Simulation summary

Crystal; System; Method; Remark; Initial-state O 1s core-level binding energy shift relative to the O average in the defect-free film [eV]; Initial-state O 1s core-level shift (CLS) from the same atom's binding energy in the pristine structure [eV]
non-crystalline In–Ga–Zn oxide with [In]:[Ga]:[Zn] = 2:1:1; "O atom (bonded to 4 In; 2.86 Å from the defect) at interstitial H (charge -1; as H on metal; nearest metals Ga at 1.9 Å, In at 2.0 Å, Zn at 2.5 Å, In at 3.0 Å and In at 3.1 Å)"; r²SCAN; "not checked against measurements; a learned potential made the glass; usually not the lowest form at this charge; without the cell's charged background, about 0.2 eV higher per unit of positive charge; with the core hole its sign may differ"; 0.17; -0.12